First-principles data

| compound | space group | system | theory | result |
|---|---|---|---|---|
| Hf3GeO8 | Pca21 | - | hybrid DFT (HSE06) | calculated band gap 6.1 eV |
| KBiClF6 | Cm, #8 | start: HSE06 | derived from G₀W₀@HSE06 | widening of HSE06's gap by G0W0 3.34 eV |
| Ba2SrF6 | P-3m1, #164 | - | hybrid DFT (HSE06) | calculated least direct gap 8.73 eV |
| NiTcCl6 | R-3, #148 | - | r²SCAN+rVV10 | density 3.76 g/cm³; energy above competing phases 43 meV/atom; cohesive energy 3.46 eV/atom |